First-principles data

According to LC-ωPBE-D3(BJ)/SMD//B3LYP-D4 with no outer waters and a literature proton hydration energy, the aqueous half-reaction [RuO(H2O)5]²⁺ + e⁻ ⇌ [Ru(OH)2(H2O)4]⁺ (remark: the same calculation in ωB97M-V/SMD missed its lab check; the method's mean absolute error on like measurements is 0.44 V) has a standard reduction potential on the SHE scale of 1.14 V.
At the HSE06 level, the O self-interstitial complexed with the O self-interstitial (O_{i}–O_{i}) in bixbyite indium oxide (charge +1, spin 1/2, about C1 symmetry, nucleus: In with 6 O at 2.08 to 2.23 Å, 3.13 Å from the atom with the most spin) shows a ¹¹⁵In nuclear quadrupole coupling constant of 154 MHz, an EFG asymmetry parameter η of 0.07, a spin density integrated over the atom's Voronoi cell of 0.001 electrons, a PAW-sphere s spin population of the atom of -0.001 electrons, a p-orbital spin population in the atom's PAW sphere of -0.001 electrons and a d contribution to the site's PAW-sphere spin magnetisation of 0.001 electrons.
According to r2SCAN on HSE06 geometries, Fe at the Si position (Fe_{Si}) in low quartz (silica) (spin-3/2 center with charge +1 and roughly C2 symmetry) has a spin population summed over all Fe atoms of 2.39 electrons, a spin population summed over all O atoms of 0.56 electrons and a spin population summed over all Si atoms of 0.05 electrons.
At the PBEsol + Landauer transport level, interstitial O at the Σ3 (112)[1-10] symmetric tilt grain boundary in CsCl-type NiAl (1.24 solute atoms per nm²) (remark: the same calculation in r2SCAN missed its lab check on pure metals' clean boundaries) shows a ΔRA relative to the clean boundary of 0.122 fΩ m², a RA product of 0.402 fΩ m², a 1 − T̄ (T̄ = mean electron transmission probability) of 29.7 % and a Landauer conductance per unit area of 0.7386 ×10¹⁵ S/m².
At the a collision-limit estimate on ωB97M-V//PBE0-D3(BJ) level, the gas-phase reaction Si(NMe2)(OiPr)3 → Si(NMe2)(OiPr)2 + OiPr (remark: not checked against measurements) shows a log10 of an upper bound on the high-pressure rate constant in s⁻¹ at 200 °C of -37.5, a log10 of an upper bound on the high-pressure rate constant in s⁻¹ at 300 °C of -27.3 and a log10 of an upper bound on the high-pressure rate constant in s⁻¹ at 400 °C of -20.1.
At the ωB97X-D3(BJ) level, gaseous Hhfac⁺ (doublet, cation of: hexafluoroacetylacetone (enol)) shows a Hirshfeld partial atomic charge on the oxygen without a bonded hydrogen neighbour of -0.10 e, a lowest Hirshfeld spin population on a single F atom of 0.00, a highest Hirshfeld-partitioned spin population at a single F center of 0.01, a lowest Hirshfeld spin population on one C atom that bears no H of 0.00, a highest Hirshfeld spin population on one C atom that bears no H of 0.09 and a Hirshfeld spin population on the OH group of 0.17.
According to B3LYP-D4/C-PCM, the transition state in the aqueous cleavage of the Si-O bond of Si(OSiH3)2(OH)-OSiH3 (a cluster model of SiO2) by HCl (3 further explicit waters, etchant at 1 mol/L, its parts already together, direct path with no adduct; at this point: Si-Cl forms, Si-O breaks and 2 H transfers) has a length of the Si–O bond to the leaving group of 2.310 angstrom, an imaginary frequency magnitude of 151 cm⁻¹, a d(Si–Cl) of the forming bond of 2.176 angstrom and a ∠(forming bond, bond to LG) of 178 degrees.
According to harmonic transition-state theory on RPBE//rev-vdW-DF2, the surface step NH3* + Cl* → NH2* + HCl* on the (211) face of rhodium (remark: only an estimate, as no saddle converged; a reactant or product has no intact minimum) has a 200 °C forward rate constant per site at unit coverages, log10(k/s⁻¹) of -8.0, a 300 °C forward rate constant per site at unit coverages, log10(k/s⁻¹) of -4.5 and a 400 °C forward rate constant per site at unit coverages, log10(k/s⁻¹) of -2.1.
At the r2SCAN+rVV10 level, the band of the C-H stretch of CH bonded to three C (one mode per cell) at the reacting site before the step C-H* + HfCl4 → C-HfCl3* + HCl on diamond(111), with one H on each top C atom (0.9 nm² cell) shows a d_avg of the bonds involved in the stretching mode of 1.106 angstrom and a Cartesian interatomic force constant along the bond of 26.5 eV/Å².
At the TASK on r2SCAN geometries level, Ga-doped SiGe (F-43m, 8.7×10²⁰ cm⁻³, 3.7% of Ge sites substituted) (ordered alloy, neutral dopants in a periodic supercell, undoped r2SCAN lattice parameters, without SOC) (remark: not checked against measurements) shows a doped-to-undoped band velocity ratio at the Fermi surface, corrected for supercell band folding of 1, an unfolded-band spectral weight at kF of 94 %, a contribution of gallium orbitals to the band on the Fermi surface (FS) of 5.3 % and a percentage contribution of the replaced atom to the undoped band at the Fermi level of 2.2 %.
At the rev-vdW-DF2 level, an ordered monolayer of the phosphonic acid C6H6F9O3P (R-PO(OH)2 → RPO3H* + ½ H2, R = 1H,1H,2H,2H-perfluorohexyl) on bare Mo(110) (3.58 molecules per nm², 1 per cell) (remark: this kind of calculation missed its lab check; such changes were mostly too negative) shows a coating-induced work function change of -0.17 eV.
According to PBE0-D3(BJ)/SMD//B3LYP-D4 with no outer waters and a literature proton hydration energy, the dissociation of [ZnCl3(H2O)]⁻ into [ZnCl3(OH)]²⁻ and H⁺ in water (remark: the same calculation in ωB97M-V/SMD missed its lab check; the method's mean absolute error on like measurements is 4.1 log units) has a pK_a at 25 °C of 13.9.